Computed values

MgHf2C in R3m; PET-MAD-S 1.6 (machine-learned potential); average volume per atom 18.0 A^3/atom
HfZrCu6 in R-3; vdW-DF3-opt2 (remark: doubtful: it includes the strain energy of another functional's geometry); E_f -0.12 eV per atom
Cu3AsS4 in Pmn21, lead substituting for copper (Pb(Cu)) (site 1 of 2), 1-in-12 replacement; DFT-HSE06; calculated gap between the highest occupied and lowest unoccupied levels 0.000 eV
CuAlTe2 in I-42d; r²SCAN+D3(BJ); average volume per atom 26.9 A^3/atom
ZrPd2Cu in I4/mmm; DFT-PBEsol; average volume per atom 15.2 A^3/atom
Mo3WRu10Cu2 in Imm2; PET-OMAD-S (machine-learned potential); average volume per atom 13.6 A^3/atom
Lu2TiO5 in C2/c, neutral Lu vacancy, 32-atom cell; TM; total spin moment per cell 1 μ_B; highest spin moment of any atom 0.654 μ_B
CrGa2Sb2 (010) in Ibam, thickness t = 5.8 Å; TASK; net magnetic moment μ 0.59 μB/atom